Computed values

At the r²SCAN+U level, MnO₈V₂Zr (space group I4̄m2) shows a smaller of the donor d-orbital contribution to the VBM and the acceptor d-orbital contribution to the CBM of 56 %.

At the DFT-HSE06 level, BaSrTc2O6 (space group P4/mmm) shows a mean atomic volume of 13 A^3/atom.